Calculated properties

Q: What does HSE give for N on Si's site with added H near the interface of SiO2 on Si(001) (model 2) (0.8 Å into the amorphous SiO2 from interface 1) (remark: one site in one model; includes a wider rearrangement of the stack; its depth differs with its charge; not checked against measurements)?
A: The binding energy (positive if bound) relative to interstitial H 7.0 Å into the Si (Fermi level at the CBM of Si) is 3.02 eV.